(11-20)-oriented rhombohedral GeSi<sub>2</sub>Sn surface (space group R3m, rhombohedral), 6.1 Å thick hydrogen-passivated film by PBE → electron affinity 3.31 eV